Simulation summary

Within PBEsol, LiCu3Cl4 [I-42m] is found to have a calculated band gap of 1.19 eV. Within HSE06, a (010) slab of Mg2Pb2Se3Te [P1] (8.3 Å film) is found to have a calculated band gap of 1.95 eV. NbAg2 [P6/mmm] was studied in LDA, where its calculated band gap equals 0.00 eV. Within rev-vdW-DF2, a (110) slab of Ta4Mo5 [I4/mmm] (6.8 Å film) is found to have a calculated band gap of 0.00 eV. Within r2SCAN, a (110) slab of Tl2TeCl2Br4 [C2/m] (11.9 Å film) is found to have a calculated band gap of 2.49 eV. A (0001) slab of tricopper silicide [P63/mmc] (8.1 Å film) was studied in r²SCAN+D4, where its calculated band gap equals 0.00 eV. SrP3 [C2/m] was studied in HSE06, where its calculated band gap equals 0.35 eV. Within HSE06, CdHg2ZnS4 [C2] is found to have a calculated band gap of 1.45 eV. Within PBEsol, the (11-20) surface of TiSiC2 [R3m] (7.9 Å film) (remark: doubtful: the gap is so narrow that the bands may be crossed or inverted) is found to have a calculated band gap of 0.03 eV. Within PBEsol, a (100) slab of BaAgF5 [P-1] (8.3 Å film) is found to have a calculated band gap of 1.23 eV. Within optPBE-vdW, BaO6Br2 [C2/c] is found to have a calculated band gap of 4.44 eV. Within r²SCAN+D3(BJ), Zr3S2Te3Se [P1] (remark: doubtful: the gap is so narrow that the bands may be crossed or inverted) is found to have a calculated band gap of 0.13 eV.